Calculated properties

DFT (PBEsol) predicts that NbIrCo (space group P63/mmc) (remark: without LO-TO splitting) has a top zone-centre optical mode of 255 cm⁻¹.
PBEsol+DMFT gives ZrNbMoP3 (space group R3) a largest long-lived d-shell local moment in the paramagnetic state of 0.066 μB, a maximum equal-time d-shell moment of 1.755 μB and a ratio of the quasiparticle effective mass to the band mass of 1.064.
DFT (PBEsol) predicts that ordered Sn0.5Si0.5Pb (space group R3m) has a theoretical density of 6.902 g/cm³, a mean NN distance of 2.757 Å, a length of lattice vector a of 4.549 Å, a c-axis lattice parameter of 45.20 Å, a mean separation ⟨d⟩ between silicon and its 4 closest neighbors of 2.734 Å and a mean separation ⟨d⟩ between lead and its 4 closest neighbors of 2.802 Å.
optB86b-vdW predicts that Cd4SnS4Te (space group R3m) (remark: doubtful: it includes the strain energy of another functional's geometry) has a ΔE_f of -0.54 eV per atom.
SOGGA predicts that VRuCo2 (space group P4/mmm) has a Debye temperature (elastic) of 588.4 K.
DFT (PBEsol) gives baddeleyite-type NbNO ((010)-plane biaxial strain: +0.5%) a total (electronic + ionic) dielectric constant of 31.0.
RPA@r²SCAN predicts that MnZn3O4 (space group P-43m) has a formation energy referenced to the F-43m phases of ZnO and MnO of 15.68 meV atom⁻¹.
DFT (r2SCAN) predicts that ordered LuAl0.5Ga0.5N2 (space group C2/m) has a lowest Γ-point phonon frequency excluding acoustic modes (imaginary reported as negative) of 105.4 cm⁻¹, an average high-frequency dielectric constant of 7.500 and a n_∞ (orientational average) of 2.739.